Dy2MgO2Cl4 (space group P-3m1, No. 164) by r²SCAN+rVV10 (remark: 4f levels left out) => theoretical energy gap 4.76 eV
Sc2Hf3Ti7N12 (space group P-3m1, No. 164) by r²SCAN, for the best-conducting or the mean polarisation (remark: above a zero of ε1 at 2.64 eV that is too damped to count) => lowest plasmon energy (best-conducting or mean polarization) 15.47 eV
MoO3·H2O (space group Ama2, No. 40) by r²SCAN+D4 => net magnetization 0.00 μ_B/atom
Mg6SbPN2 (space group R32, No. 155) by r2SCAN => E_form -0.80 eV/atom